formula & system & functional & result \\
\hline
gaseous In(MeCp) & name: (methylcyclopentadienyl)indium & ωB97X-D3(BJ) & q$_{Hirshfeld}$(In) 0.22 e; Hirshfeld charge on the MeCp ligand -0.22 e \\
gaseous In(tBu)2⁺ & singlet, cation of: bis(tert-butyl)indium & ωB97X-D3(BJ) & q$_{Hirshfeld}$(In) 0.78 e; Hirshfeld charge on each tert-butyl ligand 0.11 e \\
gaseous InBr3(OMe2) & name: tribromo(dimethyl ether)indium & ωB97X-D3(BJ) & q$_{Hirshfeld}$(In) 0.47 e; algebraically smallest Hirshfeld charge of an individual bromine atom -0.24 e; maximum Hirshfeld partial charge among the Br atoms -0.23 e; Hirshfeld charge on the dimethyl ether ligand 0.22 e \\
gaseous InH2(NMe2) & name: (dimethylamido)dihydridoindium & ωB97X-D3(BJ) & q$_{Hirshfeld}$(In) 0.51 e; Hirshfeld atomic charge of each terminal H bound to the In centre -0.14 e; NMe₂ fragment Hirshfeld charge -0.23 e \\
gaseous InMe(hfac) & name: (hexafluoroacetylacetonato)(methyl)indium & ωB97X-D3(BJ) & q$_{Hirshfeld}$(In) 0.45 e; Hirshfeld charge on the CH₃ ligand -0.11 e; Hirshfeld charge on the hexafluoroacetylacetonato ligand -0.35 e; spin population (Hirshfeld) of the indium atom 0.69; Hirshfeld-partitioned spin population of the methyl fragment 0.24; Hirshfeld spin population on the hexafluoroacetylacetonato ligand 0.07 \\
gaseous InH2(SMe)⁻ & doublet, anion of: dihydrido(methanethiolato)indium & ωB97X-D3(BJ) & q$_{Hirshfeld}$(In) -0.10 e; Hirshfeld atomic charge of each terminal H bound to the In centre -0.22 e; Hirshfeld charge on the methanethiolato ligand -0.46 e; spin population (Hirshfeld) of the indium atom 0.76; Hirshfeld spin density on each terminal H of the central In atom 0.07; Hirshfeld spin population on the methanethiolato ligand 0.10 \\
gaseous InCl3(OMe2)⁻ & doublet, anion of: trichloro(dimethyl ether)indium & ωB97X-D3(BJ) & q$_{Hirshfeld}$(In) 0.29 e; Hirshfeld charge per Cl atom -0.42 e; Hirshfeld charge on the dimethyl ether ligand -0.03 e; spin population (Hirshfeld) of the indium atom 0.59; Hirshfeld spin population on each Cl atom 0.14; Hirshfeld spin population on the dimethyl ether ligand 0.00 \\
gaseous InH(NMe2)⁺ & singlet, cation of: (dimethylamido)hydridoindium & ωB97X-D3(BJ) & q$_{Hirshfeld}$(In) 0.96 e; q$_{Hirshfeld}$(terminal H on central In) -0.01 e; NMe₂ fragment Hirshfeld charge 0.05 e \\
gaseous InMe(iBu)⁺ & singlet, cation of: isobutyl(methyl)indium & ωB97X-D3(BJ) & q$_{Hirshfeld}$(In) 0.85 e; Hirshfeld charge on the CH₃ ligand 0.00 e; Hirshfeld charge on the isobutyl ligand 0.15 e \\
gaseous InH3(PH3)⁺ & doublet, in loosely held pieces, cation of: trihydrido(phosphine)indium & ωB97X-D3(BJ) & q$_{Hirshfeld}$(In) 0.56 e; spin population (Hirshfeld) of the indium atom 0.70 \\
gaseous InCl2(OtBu) & name: (tert-butoxo)dichloroindium & ωB97X-D3(BJ) & q$_{Hirshfeld}$(In) 0.69 e; Hirshfeld charge per Cl atom -0.24 e; q$_{Hirshfeld}$(OtBu) -0.21 e \\
gaseous InF3(NHMe2)⁻ & doublet, anion of: (dimethylamine)trifluoroindium & ωB97X-D3(BJ) & q$_{Hirshfeld}$(In) 0.33 e; Hirshfeld charge per F atom -0.45 e; Hirshfeld charge on the dimethylamine ligand 0.03 e; spin population (Hirshfeld) of the indium atom 0.74; Hirshfeld spin population on each F atom 0.09; Hirshfeld spin population on the dimethylamine ligand 0.01 \\
gaseous In(SiH3)2 & name: bis(silyl)indium & ωB97X-D3(BJ) & q$_{Hirshfeld}$(In) 0.23 e; Hirshfeld charge on each silyl ligand -0.12 e; spin population (Hirshfeld) of the indium atom 0.69; Hirshfeld spin population on each silyl ligand 0.15 \\
gaseous In(NHMe)⁺ & doublet, cation of: (methylamido)indium & ωB97X-D3(BJ) & q$_{Hirshfeld}$(In) 0.72 e; Hirshfeld charge on the methylamido ligand 0.28 e; spin population (Hirshfeld) of the indium atom 0.02; Hirshfeld spin population on the methylamido ligand 0.98 \\
gaseous InEt2 & name: diethylindium & ωB97X-D3(BJ) & q$_{Hirshfeld}$(In) 0.35 e; net charge on each ethyl moiety from Hirshfeld population analysis -0.17 e; spin population (Hirshfeld) of the indium atom 0.69; Hirshfeld spin population on each ethyl ligand 0.15 \\
gaseous InCpMe2⁻ & doublet, rearranged, anion of: (cyclopentadienyl)dimethylindium & ωB97X-D3(BJ) & q$_{Hirshfeld}$(In) 0.23 e; spin population (Hirshfeld) of the indium atom 0.69 \\
gaseous InCl3(AsH3)⁻ & doublet, in loosely held pieces, anion of: (arsine)trichloroindium & ωB97X-D3(BJ) & q$_{Hirshfeld}$(In) 0.26 e; Hirshfeld charge per Cl atom -0.40 e; spin population (Hirshfeld) of the indium atom 0.66; Hirshfeld spin population on each Cl atom 0.10 \\
gaseous InH2I & name: dihydridoiodoindium & ωB97X-D3(BJ) & q$_{Hirshfeld}$(In) 0.47 e; Hirshfeld charge per H atom -0.12 e; q$_{Hirshfeld}$(I) -0.22 e \\
gaseous InMe3(PH3)⁻ & doublet, in loosely held pieces, anion of: trimethyl(phosphine)indium & ωB97X-D3(BJ) & q$_{Hirshfeld}$(In) 0.08 e; spin population (Hirshfeld) of the indium atom 0.74 \\
gaseous InI2⁻ & singlet, anion of: indium diiodide & ωB97X-D3(BJ) & q$_{Hirshfeld}$(In) -0.01 e; Hirshfeld charge per I atom -0.49 e \\
gaseous In(OH) & name: hydroxoindium & ωB97X-D3(BJ) & q$_{Hirshfeld}$(In) 0.36 e; Hirshfeld charge on the OH ligand -0.36 e \\
gaseous InH3(CO)⁻ & doublet, anion of: carbonyltrihydridoindium & ωB97X-D3(BJ) & q$_{Hirshfeld}$(In) 0.12 e; Hirshfeld charge per H atom -0.22 e; Hirshfeld partial charge on the carbonyl (CO) ligand -0.46 e; spin population (Hirshfeld) of the indium atom 0.20; Hirshfeld spin population on each H atom 0.01; Hirshfeld spin on the bound CO 0.75 \\
gaseous InHMe2 & name: hydridodimethylindium & ωB97X-D3(BJ) & q$_{Hirshfeld}$(In) 0.56 e; q$_{Hirshfeld}$(terminal H on central In) -0.16 e; Hirshfeld fragment charge per coordinated methyl group -0.20 e \\
gaseous InFBr⁻ & singlet, anion of: bromofluoroindium & ωB97X-D3(BJ) & q$_{Hirshfeld}$(In) 0.02 e; q$_{Hirshfeld}$(F) -0.49 e; q$_{Hirshfeld}$(Br) -0.53 e \\